DFT results

At the PET-OMat-S (machine-learned potential) level, TaW2 (I4/mmm) shows a lowest zone-centre optic mode frequency (negative when imaginary) of 156.7 1/cm.
At the PBE level, Al2PAs (P3m1) (on the lattice of Ga2PAs) shows a lowest zone-centre optic mode frequency (negative when imaginary) of 62.94 1/cm, an ε∞ (isotropic average) of 8.833 and a zero-frequency electronic refractive index (directional average) of 2.972.